intermetallic Pd4Ni in I4/mmm was studied in GGA-PBEsol, where its atomic volume equals 14 Å³/atom.